DFT results

When Mg on the Si site paired with Mg on the Si site in 4H-SiC in P6$_{3}$mc, hexagonal (4H polytype, charge +1, spin 5/2, on the hexagonal site of Si and the quasi-cubic site of Si, about Cs symmetry, nucleus: C with 4 Si at 1.88 to 1.89 Å, 5.58 Å from the atom with the most spin, mean of 2 alike) is calculated with DD-PBE0 on HSE06 geometries, the ¹³C isotropic hyperfine parameter a$_{iso}$ is 2.65 MHz, the dipolar ¹³C hyperfine coupling constant T (A∥ = a$_{iso}$ + 2T) is 2.01 MHz and the ∫(ρ↑ − ρ↓) dV over the atom's Voronoi cell is 0.106 electrons. When As on Al's site near the interface of Al2O3 on cation-terminated In0.5Ga0.5As(001) (5.8 Å into the amorphous Al2O3 from interface 1, the upper cation-terminated (001) face of In0.5Ga0.5As against Al2O3, at a site bonded to 5 O, Fermi level at the VBM of In0.5Ga0.5As, against grey As and fcc Al) is calculated with HSE06 (remark: one site in one model; includes a wider rearrangement of the stack; not converged with the cell's size; a hybrid's energy for a metal is a doubtful reference; not checked against measurements), the E$_{f}$ (q = 0) is 5.17 eV. We ran HSE06-D3(BJ) on r2SCAN+rVV10 geometries on rhombohedrally stacked bilayer WSi$_{2}$N$_{4}$ (AbBcBbA–BcCaCcB) (-4% in-plane biaxial strain, sites labeled bottom to top, uppercase for anions and lowercase for cations) (remark: not checked against measurements) and found that its potential step ΔV (upper minus lower vacuum) is 80.8 mV. When an Hf atom occupying an Ti site in amorphous TiB$_{2}$ (sample mean, one value per site) is calculated with PBEsol on r2SCAN geometries (remark: not checked against measurements; a learned potential made the glass), the substitutional energy with respect to bulk hafnium and bulk titanium is 0.37 eV. We ran ωB97X-D3(BJ) on the gas-phase ligand exchange Rh(C2H4)2(acac) + SiH3N(CH3)2 → Rh(N(CH3)2)(C2H4)2 + SiH3OC(CH3)(CHC(CH3)(O)) (acac: acetylacetonate) and found that its length of the reacting Rh–O bond in the first reactant is 2.05 angstrom, its Mayer bond order in reactant 1 of the Rh–O bond involved in the reaction is 0.72, its Rh partial charge in the first reactant (Hirshfeld scheme) is 0.36 e, its Si–N bond length (reacting bond, second reactant) is 1.72 angstrom, its Mayer bond order of the reacting Si-N bond in the second reactant is 1.11 and its Hirshfeld (stockholder) charge of silicon in the second reactant is 0.34 e. We ran HSE06 on P on N's site next to a vacancy of N in wurtzite GaN in P63mc (net spin 0 μB at charge +1 and 1 μB at charge 0, in a metastable form at charge +1) and found that its charge-state transition level (0/+) referenced to the VBM is 2.69 eV and its charge-state transition level (0/+) under the CBM is 0.52 eV. We ran r2SCAN ΔSCF on the O atom (of those within 4 Å) whose 1s level changes most at an O vacancy holding one H (charge +1) in amorphous In-Ga-Zn oxide (In:Ga:Zn = 2:1:2) (remark: not checked against measurements; a learned potential made the glass; without the cell's charged background, about 0.2 eV higher per unit of positive charge; some sites include a lasting rearrangement of the glass) and found that its O 1s core-level shift (CLS) averaged over 21 sites and referenced to the mean O binding energy in the defect-free film is 0.11 eV, its lowest O 1s core-level shift among 21 sites, relative to the mean O 1s binding energy of the defect-free film is -0.48 eV and its highest O 1s core-level shift among 21 sites, relative to the mean O 1s binding energy of the defect-free film is 0.88 eV. When Si in P6$_{3}$/mmc, hexagonal (hexagonal-diamond structure, in tension along [2-1-10], other stresses relaxed) is calculated with r2SCAN, the true tensile stress at 26.2% strain is 21.7 GPa. When the aqueous conversion of [Ca(H2SiO4)(H2O)6] (capped octahedral, singlet, ligand bound by 1 O, protonated at O ×2) to [Ca(H3SiO4)(OH)(H2O)6] (dodecahedral, singlet, ligand bound by 1 O, protonated at O ×3) (balanced by liquid water; ligand, in any protonation state: silicate) is calculated with PBE0-D3(BJ)/SMD//B3LYP-D4 with no outer waters (remark: not checked against measurements), the ΔG° at 25 °C is 4.5 kJ/mol. We ran r2SCAN with HSE06 band edges on Rh on the B site in zinc-blende BAs and found that its highest stable charge state is 2 e and its lowest thermodynamically stable charge state is -1 e. When Rh on the Ge site in cristobalite-like GeSe$_{2}$ in I$\bar{4}$2d, tetragonal is calculated with r2SCAN+rVV10 with HSE06 band edges (remark: a further charge may be stable), the highest stable charge state is 1 e and the lowest thermodynamically stable charge state is -3 e. When the aqueous cleavage of the Si-O bond of Si(OH)2F-OSiH3 (a cluster model of SiO2) by water (2 further explicit waters, in pure water, associative path) is calculated with r2SCAN-D4/SMD//B3LYP-D4 (remark: this method missed its lab check; in ωB97M-V/SMD it lies below a neighboring minimum, so is no barrier from that side), the Gibbs free energy of the second transition state (H transfer) relative to the separated reactants at 25 °C is 44.1 kJ/mol and the free energy of the H-transfer transition state TS3 relative to the isolated reactants at 25 °C is 43.2 kJ/mol. We ran r2SCAN+rVV10 on the band of the antisymmetric Sn-C stretch of CH3 bonded to Sn (2 modes per cell) at the reacting site before the step O-SnMe3* + H2O → O-SnMe2(OH)* + CH4 (earlier: SnMe4 binds at O-H and loses Me as CH4) on amorphous InGaZnO4 with 6.9 OH per nm² (1.2 nm² cell) (remark: not checked against measurements; one small patch, and a learned potential made the glass) and found that its absolute IR intensity A per cell (E-field perpendicular to the surface) is 5.4 km/mol. When Mg solute at the Σ13(510)[001] symmetric tilt grain boundary of fcc Al (solute in place of Al, solute density per area 2.46 nm⁻²) is calculated with r2SCAN + Landauer transport (remark: this method missed its lab check on pure metals' clean boundaries; may not be converged), the Δγ$_{GB}$ (specific resistance change from the clean GB) is 0.024 fΩ m², the resistance–area product (RA) is 0.323 fΩ m², the mean electron reflection probability is 32.0 % and the area-normalised Landauer conductance, G/A is 0.9913 ×10¹⁵ S/m². When the cleavage of the SiH(OH)-Si backbond by NH$_{2}$O⁻ in water on an edge of the H-capped Si10 cage model of Si(100) (plus 3 explicit H2O, etchant conc. 1 M, proceeding associatively) is calculated with ωB97M-V/SMD//B3LYP-D4 (remark: this method missed its lab check), the free energy of activation ΔG$_{act}$ (25 °C, max. rise from reactants or any prior minimum) is 42.7 kJ/mol, the log10 of the Eyring rate constant per bond (s⁻¹) at 25 °C and 1 M etchant is 5.3 and the common logarithm of the per-bond second-order rate constant k$_{2}$ in L mol⁻¹ s⁻¹ (Eyring theory, 25 °C, infinite dilution) is 9.5. When Y diffusing by the vacancy mechanism in MoC in P$\bar{6}$m2, hexagonal (substitutional on the Mo site, paired with V_Mo) is calculated with r2SCAN (remark: not checked against measurements), the impurity–vacancy binding energy (positive if attractive) is 1.23 eV. When O-vacancy defect near the interface between HfO$_{2}$ and Ge(001) (1.1 Å into the amorphous HfO2 from interface 2, the lower (001) face of Ge against HfO2, at a site bonded to 1 Ge + 1 Hf, Fermi level at the VBM of Ge, against O2 molecules) is calculated with HISS (remark: one site in one model; includes a wider rearrangement of the stack; a nearby site is lower; a lower state of another sort isn't counted; not converged with the cell's size; not checked against measurements), the E$_{f}$ (q = 0) is 3.27 eV. We ran r2SCAN on bulk InN (P63mc) in which silicon occupies 6.25% of the indium positions (impurity density 2.0×10²¹ cm⁻³) (periodic dopants in the neutral charge state, lattice vectors of the r2SCAN-relaxed undoped host, spin-orbit effects omitted) (remark: not checked against measurements) and found that its Fermi level relative to the conduction band minimum of the undoped host at the same electron concentration with a jellium background is 2.067 eV. When the exit-channel complex of the protolysis WH$_{3}$Br$_{2}$(g) + H$_{2}$(g) → WH$_{4}$Br(g) + HBr(g) (spin doublet) is calculated with r2SCAN-D4//ωB97X-D3(BJ) (remark: not checked against measurements; strong spin-orbit coupling is left out), the ΔH(298 K) relative to separated reactants is 114.0 kJ/mol. We ran RPBE ΔSCF on r2SCAN+rVV10 geometries on an O atom (bonded to P, and to Cu of the surface) of intact adsorbed BuPO3H2 on pristine Cu(111) (surface concentration Γ = 0.67 nm⁻²) (remark: not checked against measurements) and found that its core-level O 1s binding-energy shift (relative to O bonded to P in gaseous BuPO3H2, after adding the adsorbate-free surface's work function) is -0.71 eV. We ran LDA on polar orthorhombic Hf$_{0.5}$Zr$_{0.5}$O$_{2}$ (space group Pca2_1) with 6.25% of the cations replaced by La and 3.12% by W (σ = 0, single SQS configuration, Zr$_{15}$Hf$_{14}$La$_{2}$WO$_{64}$) (remark: not checked against measurements) and found that its unit-cell edge length a is 5.223 angstrom, its unit-cell dimension along the b axis is 5.039 angstrom and its c lattice parameter is 5.053 angstrom. We ran PBEsol on r2SCAN+rVV10 geometries on a freestanding ZrO$_{2}$ membrane with ($\bar{1}$11) faces and 6 cation layers, derived from the monoclinic P21/c polymorph (2 H$_{2}$O adsorbed on each face and 2 Gd for Zr with 1 V_O, all per 44 Å² cell, dopants in the first cation plane at a face) (remark: not checked against measurements; sensitive to the arrangement of H) and found that its change in E$_{vac}$(dopant side) − E$_{vac}$(far side) due to doping is -1.43 eV. We ran ωB97M-V/SMD//B3LYP-D4 on the cleavage of the Si–N bond of the silicon nitride cluster model SiF$_{3}$-NHSiH$_{3}$ by H$_{3}$PO$_{4}$ in aqueous solution (no added explicit waters, c(etchant) = 1 mol dm⁻³, via an associative pathway) (remark: this method missed its lab check) and found that its G$_{rel}$ of the reactant complex (RC) at 25 °C, with the infinitely separated reactants set to zero is 22.1 kJ/mol, its Gibbs free energy of the first intermediate (adduct) relative to the separated reactants at 25 °C is 15.7 kJ/mol, its Gibbs free energy of the second transition state (H transfer) relative to the separated reactants at 25 °C is 30.2 kJ/mol, its Gibbs energy ΔG of the 2nd intermediate (addition complex) relative to the infinitely separated reactants at 25 °C is -13.1 kJ/mol, its relative Gibbs energy of TS3 (Si-N scission and H transfer, 25 °C, separated reactants = 0) is 22.8 kJ/mol and its free energy of the product complex with respect to the isolated reactants at 25 °C is -22.5 kJ/mol. When an O atom (bonded to 3 Ga; 3.64 Å from the defect) at interstitial H (charge +1; as a hydroxyl; nearest metals Ga at 2.4 Å, Ga at 2.4 Å, Ga at 2.8 Å, Ga at 3.0 Å and Ga at 3.3 Å) in amorphous Ga2O3 is calculated with r2SCAN (remark: not checked against measurements; a learned potential made the glass; without the cell's charged background, about 0.2 eV higher per unit of positive charge; with the core hole its sign may differ), the initial-state oxygen 1s core-electron binding energy minus its mean value in the film without defects is 0.54 eV and the O 1s binding energy shift in the initial-state approximation, relative to the same atom without the defect is 0.15 eV.